Computed values

According to DFT (PBE), NaAgO [No. 111] has a formation energy of -0.62 eV per atom. According to MACE-MPA-0 (machine-learned potential), Sc<sub>2</sub>BN<sub>3</sub> [No. 164] has a formation energy of -0.82 eV per atom. At the vdW-DF level, PbGeSi<sub>14</sub> [No. 115] (remark: doubtful: it includes the strain energy of another functional's geometry) shows a formation energy of 0.13 eV per atom. According to DFT (PBE), hexagonal Rb<sub>3</sub>Bi [No. 194] has a formation energy of -0.36 eV per atom. At the DFT-LDA level, AlB4N4P [Cm] shows a formation energy of -0.89 eV per atom. According to r2SCAN meta-GGA, RuCo<sub>2</sub>Ni [No. 187] (remark: doubtful: it includes the strain energy of another functional's geometry) has a formation energy of 0.16 eV per atom. According to MACE-MPA-0 (machine-learned potential), AgH<sub>4</sub>BiO<sub>4</sub> [No. 10] (remark: doubtful: it includes the strain energy of another functional's geometry) has a formation energy of -0.98 eV per atom. According to DFT (PBEsol), Pb<sub>2</sub>SnTiO<sub>6</sub> [No. 25] has a formation energy of -1.86 eV per atom. According to LAK, Pb<sub>2</sub>NbZrO<sub>6</sub> [No. 123] (remark: doubtful: it includes the strain energy of another functional's geometry) has a formation energy of -2.52 eV per atom. At the r2SCAN meta-GGA level, Pt<sub>3</sub>TeO<sub>6</sub> [No. 146] (remark: doubtful: it includes the strain energy of another functional's geometry) shows a formation energy of -0.25 eV per atom. According to SevenNet-l3i5 (machine-learned potential), HfCrN<sub>2</sub> [No. 123] has a formation energy of -1.09 eV per atom. According to r2SCAN meta-GGA, Ge5HfN8 [I-4] (remark: doubtful: it includes the strain energy of another functional's geometry) has a formation energy of -0.33 eV per atom. At the r2SCAN meta-GGA level, an ultrathin sheet of ZrTe<sub>2</sub>I<sub>2</sub> shows a formation energy of -0.94 eV per atom. According to DFT (PBE), Lu<sub>5</sub>V<sub>2</sub>C<sub>7</sub> [No. 65] has a formation energy of -0.41 eV per atom. At the PET-OMat-S (machine-learned potential) level, LiPd<sub>4</sub>Au<sub>2</sub>Cd [No. 47] shows a formation energy of -0.27 eV per atom. According to r2SCAN meta-GGA, W2TeO9 [Cm] (remark: doubtful: it includes the strain energy of another functional's geometry) has a formation energy of -1.82 eV per atom. According to r2SCAN meta-GGA, ScBi<sub>2</sub>FeO<sub>6</sub> [No. 146] (remark: doubtful: it includes the strain energy of another functional's geometry) has a formation energy of -2.04 eV per atom. At the RPBE level, Ba2BiNbO6 [Amm2] (remark: doubtful: it includes the strain energy of another functional's geometry) shows a formation energy of -2.31 eV per atom. According to DFT (PBE), CoCu3 [Pmmm] (remark: doubtful: it includes the strain energy of another functional's geometry) has a formation energy of 0.15 eV per atom. According to PET-OMat-S (machine-learned potential), W<sub>3</sub>MoS<sub>4</sub>Te<sub>4</sub> [No. 156] (remark: doubtful: it includes the strain energy of another functional's geometry) has a formation energy of -0.41 eV per atom. At the r2SCAN meta-GGA level, Ba<sub>2</sub>OsAlSe<sub>6</sub> [No. 225] shows a formation energy of -0.94 eV per atom. At the DFT (PBE) level, Er<sub>2</sub>Mn<sub>17</sub>B<sub>3</sub> [No. 166] shows a formation energy of -0.06 eV per atom. At the DFT (PBE) level, Au4HfS4 [I-42m] shows a formation energy of -0.30 eV per atom. Experimentally, GaAs (F-43m) has a formation enthalpy of -71 kJ/mol (298 K). According to PET-OMat-S (machine-learned potential), wurtzite gallium(III) arsenide has a formation energy of -0.33 eV per atom.